crystal & system & theory & remark & result \\
\hline
HfF4(100) facet & reaction Hf(OiPr)* + 3 F* → Hf vacancy + HfF3(OiPr)(g) at a top Hf atom (originally bonded to 6 F), A = 1.52 nm² per surface cell & r²SCAN+rVV10 & not checked against measurements & desorption energy of the etching product 4.15 eV \\
zinc blende Ge0.5Si0.5 & Re incorporated on the Si sublattice & DD-RSH-CAM & a charge may not be stable & highest stable charge state 1 e \\